DFT results

crystal & space group & functional & resistivity times mean free path along worst axis [×10⁻¹⁶ Ω m²] \\
\hline
YRhCuGe2 & I-4m2 & r2SCAN & 14.0 \\
CaRhZn & Pnma & r2SCAN & 24.9 \\